crystal  space group  system  theory  remark  result
subsurface C_i in Rh(100)  -  1.7 C atoms/nm², most stable site 2.15 to 4.3 Å deep  rev-vdW-DF2  -  height of C relative to the top atomic plane of the clean surface -3.68 angstrom; r(C–nearest Rh) 2.00 angstrom; Bader net atomic charge Q(C) -0.52 e
O vacancy at the 180° domain wall on (010) in polar orthorhombic (Pca2₁) HfO2  -  with the tetragonal pattern reversed and the polar layers in register, which is locally Pbca, charge +2, defect at (0.25, 0.25, 0.25) of the non-polar parent's cell, 4-fold O site, one defect per 53 Å² of wall  r2SCAN on r2SCAN+rVV10 geometries  not checked against measurements; a lower form on the path isn't counted; uncorrected for its images' field, which can attract the wall  defect-to-DW binding energy (positive means attraction) -0.003 eV
α-quartz SiO2  P3221  Y on Si's site, charge +1, spin 1, about C1 symmetry, nucleus: O with 2 Si at 1.61 Å, 2.6 Å from the atom with the most spin  HSE  a lower, rearranged state exists  ¹⁷O A_iso -6.98 MHz; b(¹⁷O) in A∥ = a + 2b -1.97 MHz; CQ(¹⁷O) -5.38 MHz; η 0.25; Voronoi spin population of the atom 0.021 electrons; s-orbital spin population in the atom's PAW sphere 0.002 electrons
InF3 + CH3 → InF2 + CH3F (abstraction, gas phase)  -  -  transition-state theory with Eckart tunneling on ωB97M-V//ωB97X-D3(BJ)  -  log10 k at 100 °C (high-pressure limit, k in cm³ molecule⁻¹ s⁻¹) -21.0; log10 k at 200 °C (high-pressure limit, k in cm³ molecule⁻¹ s⁻¹) -19.1; log10 k at 300 °C (high-pressure limit, k in cm³ molecule⁻¹ s⁻¹) -17.8; log10 k at 400 °C (high-pressure limit, k in cm³ molecule⁻¹ s⁻¹) -16.8
Si(100)-(2×1) with one NH2 and one H on each dimer (NH2 all on the same side of the row) and adsorbed MoCl5  -  coverage 0.85 per nm², intact  r2SCAN+rVV10  partly dissociated, with a bond stretched by over 18%; a bond of the surface opens  shortest adsorbate–surface Cl–Si distance 2.12 angstrom; shortest adsorbate–surface Mo–H distance 1.94 angstrom; shortest H-bond distance r(H···Cl), surface N-H donor 2.38 angstrom; largest Mo-Cl bond length change upon adsorption 0.540 angstrom
Ni impurity at the (11-21) symmetric tilt boundary with [1-100] tilt axis in hexagonal close-packed Ru  -  one solute atom per 0.84 nm²  GGA-PBEsol  the same calculation in r2SCAN missed its lab check  E_seg at the most favorable segregation site, relative to a substitutional site in bulk Ru (negative if bound) -0.42 eV
ZnInGaO4  R3m  Be on Ga's site, ordered model, charge -1, no free-carrier scattering, 1e20 defects/cm³, averaged over directions  r2SCAN + T-matrix and Boltzmann transport  this method missed its lab check on dopants that give free carriers; the defect's scattering is probably a little low; the real, disordered material conducts heat much less well; probably a little high, from the phonon mesh  reduction in lattice thermal conductivity at 300 K 15 %; defect contribution to the thermal resistivity at 300 K 7.0 m K/kW
a-GaZnO (Ga:Zn = 1:2)  -  Zn atom (bonded to 4 O; 3.14 Å from the defect) at an O vacancy (charge 0; the missing O was bonded to 1 Ga and 3 Zn; nearest metals Zn at 1.5 Å, Ga at 1.7 Å, Zn at 2.0 Å, Zn at 3.1 Å and Zn at 3.2 Å)  r²SCAN  not checked against measurements; a learned potential made the glass; with the core hole its sign may differ  ΔEB(Zn 1s, initial state) with respect to the pristine-film Zn average 0.23 eV; initial-state contribution to the Zn 1s binding energy shift, referenced to the same atom with no defect present -0.03 eV
Al(N(CH3)2)2(CH3) adsorbed on Al-terminated Al3Ta(110)  -  -  optB88-vdW//rev-vdW-DF2  the same calculation in rev-vdW-DF2 missed its lab check  adsorbate binding energy (negative = attractive) -2.90 eV; formation energy referenced to solid Al and gas-phase CH4, NH3 and H2 0.72 eV
zinc-blende InP  F-43m  Co on In's site, charge -1, 3 unpaired electrons, no free-carrier scattering  r2SCAN + T-matrix and Boltzmann transport  this method missed its lab check on dopants that give free carriers; the defect's scattering is probably a little low; leaves out scattering by the defect's spin or reorientation  phononic thermal conductivity at 300 K with 1 × 10¹⁷ defects per cubic centimeter 64.1 W/(m·K); κL at 300 K with 1 × 10¹⁸ defects/cm³ 63.4 W/(m·K); κph (T = 300 K, n_def = 1 × 10¹⁹ cm⁻³) 57.8 W/(m·K); phononic thermal conductivity at 300 K with 1 × 10²⁰ defects per cubic centimeter 36.0 W/(m·K); κ_lat(300 K) at a defect concentration of 1×10²¹ cm⁻³ 15.3 W/(m·K)
alpha-Al2O3  -  Y_{Al} center, neutral, 1e20 defects/cm³, averaged over directions  r2SCAN + T-matrix and Boltzmann transport  this method missed its lab check  phonon thermal conductivity at 300 K with mean free paths limited to 20 nm by boundary scattering 10.8 W/(m·K); phonon thermal conductivity at 300 K with mean free paths limited to 100 nm by boundary scattering 16.4 W/(m·K); phonon thermal conductivity at 300 K with mean free paths limited to 1000 nm by boundary scattering 23.3 W/(m·K)
glassy In2O3  -  O atom (bonded to 4 In; 3.15 Å from the defect) at an O vacancy (charge +2; the missing O was bonded to 3 In; nearest metals In at 2.1 Å, In at 2.5 Å, In at 3.3 Å, In at 3.4 Å and In at 3.5 Å)  r²SCAN  such values missed their lab check; a learned potential made the glass; includes a lasting rearrangement of the glass  C_Q(¹⁷O) 3.00 MHz; quadrupole asymmetry parameter η 0.58
N on O's site in amorphous Ga2O3  -  at an O site originally bonded to Ga at 1.83 Å, Ga at 1.90 Å, Ga at 1.93 Å  r²SCAN  a learned potential made the glass; not checked against measurements, and a related check on crystals missed; one site in one model  reaction energy Er for occupying the vacant O site from ½N2 (charge state going from 0 to -1, electron chemical potential at the CBM, negative if downhill) -0.94 eV; reaction energy Er for occupying the vacant O site from ½N2 (charge state going from +2 to -1, electron chemical potential at the CBM, negative if downhill) -2.45 eV
Mo adatom on freestanding pristine 1H-WSe2 monolayer, biaxially stretched by 6%  -  -  rev-vdW-DF2 on r2SCAN+rVV10 geometries  the same calculation in r2SCAN+rVV10 missed its lab check; may not be converged  ΔETS for atom permeation, referenced to the gas-phase atom -1.41 eV
β-Si3N4(0001) with 6.0 NH2 and 6.0 NH per nm²  -  band of the umbrella of CH3 bonded to Si (3 modes per cell) at the reacting site after the step N-H* + SiMe3Cl → N-SiMe3* + HCl, 1.5 nm² cell  r2SCAN+rVV10  not checked against measurements; the product may have lower forms  IR intensity per cell from the dynamic dipole normal to the surface 21 km/mol
Mn solute at the Σ19(116)[1-10] symmetric tilt GB in bcc Mo  -  1.63 solute atoms per nm²  GGA-PBEsol  the same calculation in r2SCAN missed its lab check  strongest-binding-site segregation energy, relative to the most stable site in bulk Mo (negative if bound) -1.38 eV
amorphous In-Ga-Zn oxide (In:Ga:Zn = 1:2:1)  -  In atom (with a share of the trapped electrons; neighbours O at 2.15, 2.15 and 2.15 Å; nearest metal Ga at 2.67 Å; 2.5 Å from the defect) at interstitial H (charge -1; as a hydroxyl; nearest metals Ga at 2.4 Å, In at 2.5 Å, Ga at 3.0 Å, In at 3.3 Å and Ga at 3.3 Å)  r²SCAN  not checked against measurements; a learned potential made the glass; metals trap two of the electrons, and in HSE06 such forms are almost never as stable as charge +1; includes a lasting rearrangement of the glass; without the cell's charged background, about 0.2 eV higher per unit of positive charge; with the core hole its sign may differ  ΔEB(In 1s, initial state) with respect to the pristine-film In average 0.33 eV; initial-state contribution to the In 1s binding energy shift, referenced to the same atom with no defect present -0.02 eV
ScRh6P4  P-6  r2SCAN structure  PBEsol + Boltzmann transport with a constant mean free path  the same calculation in r2SCAN missed its lab check; so anisotropic that a polycrystal's value can lie far from the mean  weak-field ordinary Hall coefficient at 295 K with the magnetic field along the a axis -4.93 ×10⁻¹⁰ m³/C; ordinary Hall coefficient R0 in the low-field limit (T = 295 K, H ∥ c, negative for electrons) -3.38 ×10⁻¹⁰ m³/C; 295 K ordinary Hall coeff. (low field, avg. over directions, − for electrons, + for holes) -4.41 ×10⁻¹⁰ m³/C
In-Ga-Zn oxide (amorphous, 4:2:3 metal atomic ratio)  -  O atom (bonded to 2 In, 1 Ga and 1 Zn; 3.44 Å from the defect) at interstitial H (charge +1; as a hydroxyl; nearest metals In at 2.6 Å, In at 2.7 Å, Zn at 2.9 Å, In at 3.2 Å and In at 3.3 Å)  LAK on r2SCAN geometries  such values missed their lab check; a learned potential made the glass; the sign means little, as η is near 1  C_Q(¹⁷O) -1.77 MHz
Ir-for-Mo substitution in a freestanding 2H-phase MoTe2 monolayer  -  -  HSE  a hybrid suits the metal reservoir poorly; not checked against measurements  formation energy in the neutral charge state with chemical potentials from fcc Ir and bcc Mo 1.39 eV
aqueous oxidation of the Si-H bond of Si(OSiH3)(SiH3)2-H (a cluster model of silicon's native oxide) by peracetic acid  -  3 further explicit waters, etchant at 1 mol/L, multistep oxidation  r2SCAN-D4/SMD//B3LYP-D4  this method missed its lab check; the change with temperature is unreliable  log10 of the per-bond transition state theory rate in s⁻¹ at 80 °C in 1 M etchant 1.4
the reaction CCCC* → CCC* + C* on Al/Co-terminated CoAl(110)  -  -  harmonic transition-state theory on RPBE//rev-vdW-DF2  -  log10 of the forward rate coefficient in s⁻¹ at 200 °C -4.3; log10 of the forward rate coefficient in s⁻¹ at 300 °C -1.3; log10 of the forward rate coefficient in s⁻¹ at 400 °C 0.8
a parallel bilayer of WS2 in AbA BcB stacking  -  at +2% biaxial strain, sites lettered from the bottom, anions in capitals  rev-vdW-DF2 with spin-orbit coupling  not checked against measurements  VB edge position at Γ relative to E_vac on the upper side -5.459 eV; contribution of layer 1 from the bottom to the valence band maximum 46 %; contribution of layer 2 from the bottom to the valence band maximum 55 %; K-valley conduction band edge Ec relative to the vacuum level on the upper side -4.519 eV; layer 1 character of the conduction-band minimum (bottom layer = 1) 100 %; layer 2 character of the conduction-band minimum (bottom layer = 1) 0.00 %
ionizing collision of an electron with a free CoBr2 molecule producing CoBr + Br⁺ + 2e  -  -  PBE0-D3(BJ)//ωB97X-D3(BJ)  not checked against measurements  0 K thermochemical threshold energy 15.39 eV